Calculated properties

DFT-r2SCAN run on HfWTi2O8, (100) film, about 10 Å thick ({100} on the underlying tetragonal axes), with S for the outermost O finished: CBM depth below vacuum = 5.60 eV
DFT (LDA) run on CdNaAs in Pnma, No. 62, (001)-oriented surface, 8.0 Å thick film finished: CBM depth below vacuum = 2.99 eV
HISS run on Co5Pd in P-3m1, (10-10) surface, 6.6 Å film (remark: doubtful: the cells may be in different spin or electronic states, so their differences needn't come from the stated change) finished: E_vac − EF = 4.16 eV
DFT-PBEsol run on Sn7SiGe8 in P1, neutral Si-on-Sn antisite (site 1 of 7), 32-atom cell, from the pure elements finished: formation enthalpy = 0.33 eV